DFT results

crystal	symmetry	case	theory	remark	B0 [GPa]
VPt3	#194	-	DFT-PBEsol	-	277
Ba2SbBr	R-3m	-	PBEsol+D3(BJ)	-	29
Nb10Si7	#162	-	PET-OMat-S (machine-learned potential)	-	182
Ru2CuNiAl4	P4mm	-	hybrid DFT (HSE06)	-	174
YGaCl6	#148	-	SevenNet-0 (machine-learned potential)	-	19
Ga6BN2As5	#8	-	PET-OMat-S (machine-learned potential)	-	72
PbCdSn2Se4	#67	-	PET-MAD-S 1.6 (machine-learned potential)	-	52
IrCu3Al3	#160	-	PET-MAD-S 1.6 (machine-learned potential)	-	130
Ag2TiTe3	Cmc21	-	SevenNet-0 (machine-learned potential)	-	37
V2Al	#139	-	PET-OMat-S (machine-learned potential)	-	149
Sn2Si4C5Ge	#25	-	PET-OMat-S (machine-learned potential)	-	137
SrCF	#12	-	DFT (r2SCAN)	-	58
RhPtNiGa	F-43m	-	DFT (LDA)	-	249
IrRu4Ag	#156	-	DFT-PBEsol	-	283
BiAsTe3	C2/m	-	rVV10	-	34
Sc2PdCu	#225	-	hybrid DFT (HSE06)	-	103
NbFe2Ni5	#139	on the lattice of CrFe2Ni5	DFT-PBEsol	-	281
CoNi5	#65	-	PET-OMat-S (machine-learned potential)	-	197
CdHg3S4	#215	on the lattice of MgHg3S4	DFT-PBEsol	-	68
Sc4GaC2Pb	#187	-	PET-OMat-S (machine-learned potential)	-	84
MgAg2F12	#115	-	SevenNet-l3i5+D3(BJ) (machine-learned potential)	doubtful: it relaxed to a cell whose proportions differ from the given one's by over 8%	14
LaCdPO	#166	-	DFT-PBEsol	-	89
Mg2Co2Si	P4/mbm	on the lattice of Mg2Co2Ge	SevenNet-l3i5 (machine-learned potential)	-	86
Hg2Zn4SeTe5	#156	-	Stillinger-Weber (force field)	-	50